* Mo₄Ta₂Nb₃ [No. 164]: SCAN (remark: doubtful) density of states within about 0.2 eV of the Fermi level 0.650 states/eV per atom
* CaPbScIn [F-43m]: MS2 density of states within about 0.2 eV of the Fermi level 0.715 states/eV per atom, mean Fermi velocity 5.375 10⁵ m/s
* AlPtS2 [R-3m]: LDA density of states within about 0.2 eV of the Fermi level 0.498 states/eV per atom, mean Fermi velocity 4.212 10⁵ m/s
* Zn₂LaGe₂ [No. 164]: optB88-vdW density of states within about 0.2 eV of the Fermi level 0.501 states/eV per atom
* MoHfZr [No. 156]: LDA density of states within about 0.2 eV of the Fermi level 1.020 states/eV per atom
* InBSb2 [P-4m2], +2% uniaxial strain along [100], other dimensions held: GGA-PBEsol density of states within about 0.2 eV of the Fermi level 0.151 states/eV per atom, energy relative to the unstrained cell 2.601 meV/atom, uniaxial stress, positive in tension 1.654 GPa
* GaInMg₅ [No. 123]: GGA-PBEsol (remark: doubtful: the k-mesh, or the interpolation on it, may be too coarse) density of states within about 0.2 eV of the Fermi level 0.338 states/eV per atom
* TiPtGeSi [No. 31]: optB86b-vdW density of states within about 0.2 eV of the Fermi level 0.399 states/eV per atom
* InMgCa [No. 129], at p = 3 GPa: GGA-PBEsol density of states within about 0.2 eV of the Fermi level 0.411 states/eV per atom
* Sc2CS [R-3m], on the lattice of Sc2NS: r²SCAN density of states within about 0.2 eV of the Fermi level 0.047 states/eV per atom
* Ru₂HfSi₂ [No. 139]: r²SCAN density of states within about 0.2 eV of the Fermi level 0.303 states/eV per atom, Drude plasma energy (mean over directions) 5.239 eV, Drude plasma energy (in the basal plane) 4.623 eV, Drude plasma energy (along c) 6.293 eV, resistivity times mean free path, ρλ (mean over directions) 13.58 10⁻¹⁶ Ω m², resistivity times mean free path, ρλ (in the basal plane) 16.44 10⁻¹⁶ Ω m²
* Al₃PtTa₂ [No. 166]: AM05 density of states within about 0.2 eV of the Fermi level 0.438 states/eV per atom